[DD-r2SCAN] beta-silicon nitride, O-C pair (O_i–C_Si), in its lowest form at each charge (remark: not checked against measurements): minimum principal component of the elastic dipole tensor, charge state -2, Fermi level at the valence band maximum (positive for expansion) = -3.5 eV, P2 (principal elastic dipole components ordered P1 ≤ P2 ≤ P3, positive = expansive), q = -2, EF = E_VBM = 7.8 eV, maximum eigenvalue of the elastic dipole tensor Pij for q = -2 and EF = E_VBM (positive = expansive) = 11.1 eV
[DD-r2SCAN] 4H-SiC (space group P63mc), Cu on Si's site, in its lowest form at each charge (remark: not checked against measurements): minimum principal component of the elastic dipole tensor for q = 0 (positive = expansive) = 4.8 eV, intermediate eigenvalue of the elastic dipole tensor in charge state 0 (positive for lattice expansion) = 4.8 eV, maximum eigenvalue of the elastic dipole tensor Pij for q = 0 (positive = expansive) = 5.0 eV
[DD-r2SCAN] hafnium dioxide (HfO2) (space group #29), H-Si pair (H_i–Si_Hf), in its lowest form at each charge (remark: not checked against measurements): minimum principal component of the elastic dipole tensor, charge state -1, Fermi level at the valence band maximum (positive for expansion) = 9.1 eV, P2 (principal elastic dipole components ordered P1 ≤ P2 ≤ P3, positive = expansive), q = -1, EF = E_VBM = 9.9 eV, maximum eigenvalue of the elastic dipole tensor Pij for q = -1 and EF = E_VBM (positive = expansive) = 14.1 eV
[HSEsol] α-aluminium oxide (space group #167), Zn-for-Al substitution, in its lowest form at each charge (remark: the supercell may bias an open shell's anisotropy; not checked against measurements): minimum principal component of the elastic dipole tensor, charge state +1, Fermi level at the valence band maximum (positive for expansion) = 4.0 eV, P2 (principal elastic dipole components ordered P1 ≤ P2 ≤ P3, positive = expansive), q = +1, EF = E_VBM = 4.0 eV, maximum eigenvalue of the elastic dipole tensor Pij for q = +1 and EF = E_VBM (positive = expansive) = 11.5 eV
[DFT (r2SCAN)] c-silicon, substitutional Y, in its lowest form at each charge: minimum principal component of the elastic dipole tensor for q = 0 (positive = expansive) = 4.4 eV, intermediate eigenvalue of the elastic dipole tensor in charge state 0 (positive for lattice expansion) = 5.7 eV, maximum eigenvalue of the elastic dipole tensor Pij for q = 0 (positive = expansive) = 10.6 eV
[DD-r2SCAN] HZO (HfZrO4) (space group #7), Ti-for-Hf substitution, an ordered alloy, in its lowest form at each charge (remark: the supercell may bias an open shell's anisotropy; not checked against measurements): minimum principal component of the elastic dipole tensor, charge state -1, Fermi level at the valence band maximum (positive for expansion) = -3.4 eV, P2 (principal elastic dipole components ordered P1 ≤ P2 ≤ P3, positive = expansive), q = -1, EF = E_VBM = 0.2 eV, maximum eigenvalue of the elastic dipole tensor Pij for q = -1 and EF = E_VBM (positive = expansive) = 0.6 eV
[hybrid DFT (HSE06)] monoclinic ZrO2 (space group P21/c), interstitial B, in the lowest form on its migration path (remark: a rival form or path lies close; not checked against measurements): minimum principal component of the elastic dipole tensor, charge state +3, Fermi level at the valence band maximum (positive for expansion) = -2.4 eV, P2 (principal elastic dipole components ordered P1 ≤ P2 ≤ P3, positive = expansive), q = +3, EF = E_VBM = 14.6 eV, maximum eigenvalue of the elastic dipole tensor Pij for q = +3 and EF = E_VBM (positive = expansive) = 18.9 eV
[DFT (r2SCAN)] HfSiO4 (space group I41/amd), vacancy of Hf next to a vacancy of O, in its lowest form at each charge (remark: not checked against measurements): minimum principal component of the elastic dipole tensor, charge state -2, Fermi level at the valence band maximum (positive for expansion) = 7.6 eV, P2 (principal elastic dipole components ordered P1 ≤ P2 ≤ P3, positive = expansive), q = -2, EF = E_VBM = 10.8 eV, maximum eigenvalue of the elastic dipole tensor Pij for q = -2 and EF = E_VBM (positive = expansive) = 23.6 eV
[hybrid DFT (HSE06)] β-gallia, Mg-F pair (Mg_Ga–F_O), in its lowest form at each charge (remark: the supercell may bias an open shell's anisotropy; not checked against measurements): minimum principal component of the elastic dipole tensor, charge state +1, Fermi level at the valence band maximum (positive for expansion) = 3.3 eV, P2 (principal elastic dipole components ordered P1 ≤ P2 ≤ P3, positive = expansive), q = +1, EF = E_VBM = 6.2 eV, maximum eigenvalue of the elastic dipole tensor Pij for q = +1 and EF = E_VBM (positive = expansive) = 7.5 eV
[DD-r2SCAN] wurtzite gallium(III) nitride (space group #186), P-for-N substitution, in its lowest form at each charge (remark: not checked against measurements): minimum principal component of the elastic dipole tensor for q = 0 (positive = expansive) = 18.3 eV, intermediate eigenvalue of the elastic dipole tensor in charge state 0 (positive for lattice expansion) = 18.3 eV, maximum eigenvalue of the elastic dipole tensor Pij for q = 0 (positive = expansive) = 19.4 eV
[DFT-PBEsol] L12 Al3Sc (space group Pm-3m), Nb on Al's site (remark: not checked against measurements): lowest principal elastic dipole moment (positive sign: defect expands the lattice) = 2.3 eV, intermediate principal elastic dipole component (sign convention: positive = expansive) = 2.3 eV, largest principal value of the elastic dipole tensor (positive for lattice expansion) = 7.2 eV
[DFT (r2SCAN)] zinc-blende gallium(III) arsenide, gallium–arsenic divacancy (Va_Ga–Va_As), in its lowest form at each charge: minimum principal component of the elastic dipole tensor for q = 0 (positive = expansive) = -2.7 eV, intermediate eigenvalue of the elastic dipole tensor in charge state 0 (positive for lattice expansion) = 1.5 eV, maximum eigenvalue of the elastic dipole tensor Pij for q = 0 (positive = expansive) = 1.5 eV